Computed values

HISS gives the Zn(Ge) defect in Hf2Ti2GeSi7 [#5] (sublattice concentration 1/4) a N(E) within ~0.4 eV of E_F of 0.280 states/eV per atom.

MS2 predicts that ScPdCuNi3 [#160] has a N(E) within ~0.4 eV of E_F of 1.033 states/eV per atom.